Calculations on ordered Mg₀.₅Zn₀.₅Se (No. 156) (+1.6% biaxial strain in the (0001) plane) with DFT (PBEsol) yield a unit cell dimension a of 4.151 Å, a c-axis length of 6.629 Å, a ρ_calc of 4.156 g/cc, an avg. NN distance rNN of 2.487 Å, a shortest Mg–neighbor distance in the first coordination shell of 2.545 Å and a maximum distance from Mg to its first-shell neighbors of 2.587 Å.